We ran r²SCAN ΔSCF on r²SCAN+rVV10 geometries on an N atom (in C9H17HfN2; bonded to 2 C and Hf; accepting an H bond from O; one of 2 alike) of the adsorbed product of the step O-H* + HfCp(NMe2)3 → O-Hf(C5H5)(NMe2)2* + HNMe2 on α-cristobalite SiO2(101) with 4.9 single silanols per nm² (coverage 0.61 per nm²) (remark: not checked against measurements; the product may have lower forms) and found that its N 1s BE shift with respect to N attached to 2 C and one Hf in the free CpHf(NMe2)3 molecule is 0.53 eV, its initial-state shift ΔE_init(N 1s) relative to N bonded to 2 C and Hf in a free CpHf(NMe2)3 molecule is 1.01 eV and its N 1s final-state shift with respect to N bonded to 2 C and Hf in the free HfCp(NMe2)3 molecule is -0.48 eV.
When an N atom (in C7H13HfN2; bonded to 2 C and Hf; accepting an H bond from N) of the adsorbed product of the step N-Hf(C5H5)(NMe2)2* + NH3 → N-Hf(C5H5)(NH2)(NMe2)* + HNMe2 (earlier: HfCp(NMe2)3 binds at N-H and loses NMe2 as HNMe2) on β-Si3N4(0001) with 6.0 NH2 and 6.0 NH per nm² (coverage 0.67 per nm²) is calculated with PBEsol ΔSCF on r²SCAN+rVV10 geometries (remark: not checked against measurements; the product may have lower forms), the N 1s BE shift with respect to N attached to 2 C and one Hf in the free CpHf(NMe2)3 molecule is -1.19 eV.